Computed values

[HSE06+D3(BJ)//r2SCAN+rVV10] cluster of 6 W atoms on the bare monoclinic HfO₂(1̄11) surface, lowest-energy structure found, unreacted with the surface (remark: the same calculation in r2SCAN+rVV10 missed its lab check; rests on an intact structure that is metastable against reacting with the surface; the program warned about an electronic state): energy released per atom when isolated adatoms aggregate into the cluster (positive if exothermic) = 3.08 eV, dissociation energy into adsorbed 4-atom and 2-atom clusters = 4.19 eV
[RPBE on rescaled rev-vdW-DF2 geometries] B in place of one Si atom 0.7 Å below the Si/Ti-terminated TiSi(210) surface, axes b < c < a (remark: the same calculation in rev-vdW-DF2 missed its lab check on pure metals): ΔE for host + BH₃(g) → host with B in place of one Si + 3/2 H₂(g) + Si(s) = 0.25 eV, segregation energy E_seg with respect to the same type of site at a depth of 5.0 Å (negative if this site is favoured) = 0.56 eV